crystal; case; functional; WBO(Cu–F)
[CuF₄]²⁻ anion in water; square planar, doublet; ωB97M-V/SMD//B3LYP-D4 with no outer waters; 0.21